Calculated properties

## GaInNAs (P3m1), (112̄0) face, 5.6 Å film
DFT (PBEsol) results
surface formation energy: 0.69 J m-2

## Cd3Hg2S3Se2 (R3m), (11-20) surface, 8.6 Å film
PET-MAD-S 1.6 (machine-learned potential) results
surface formation energy: 0.31 J m-2

## yttrium dodecaboride (Fm3̄m), (001) face, 11.2 Å film
DFT-LDA results
remark: doubtful: it includes the strain energy of another functional's geometry
surface formation energy: 3.99 J m-2

## MnNa₂Cl₄ (Pbam), (010) face, 6.0 Å film
SevenNet-0 (machine-learned potential) results
surface formation energy: 0.25 J m-2

## CdSe (Fm-3m), (001) surface, 8.5 Å film
DFT (PBEsol) results
surface formation energy: 0.34 J m-2

## Cu₂AgPt (Pmm2), (110) face, 8.8 Å film
PET-OMAD-S (machine-learned potential) results
surface formation energy: 1.36 J m-2

## SnFe₃ (Fm3̄m), (110) face, 4.2 Å film
CHGNet 0.3.0 (machine-learned potential) results
surface formation energy: 0.66 J m-2

## argutite (germania), (001) face, 4.3 Å film
revTPSS results
remark: doubtful: it includes the strain energy of another functional's geometry
surface formation energy: 2.35 J m-2

## tetragonal rutile stannic oxide, (100) face, 11.9 Å film
PBE+D3(BJ) results
remark: doubtful: it includes the strain energy of another functional's geometry
surface formation energy: 1.46 J m-2

## Al₂NP (R3m), (112̄0) face, 6.9 Å film
PBE+D3 results
remark: doubtful: it includes the strain energy of another functional's geometry
surface formation energy: 0.69 J m-2

## titanium monosilicide (Cmmm), (010) face, 16.7 Å film
PET-OMat-S (machine-learned potential) results
surface formation energy: 1.03 J m-2

## γ-molybdenum monocarbide (P6̄m2), (112̄0) face, 5.8 Å film
DFT (PBE) results
surface formation energy: 3.33 J m-2

## silicon carbide (R3m), (112̄0) face, 4.6 Å film
Tersoff (force field) results
surface formation energy: 2.34 J m-2
measured: SiC (phase not stated): mean surface energy 2.8 J/m² (ceramic)

## VNb₃N₄ (P6̄m2), (112̄0) face, 7.3 Å film
MACE-MPA-0 (machine-learned potential) results
surface formation energy: 2.10 J m-2

## body-centered cubic vanadium, (110) face, 12.6 Å film
PET-OMAD-S (machine-learned potential) results
surface formation energy: 2.44 J m-2
measured: V (bcc, Im-3m): mean surface energy 2.5 J/m²

## IrGe (Pnma), (010) face, 3.6 Å film
r2SCAN meta-GGA results
surface formation energy: 1.24 J m-2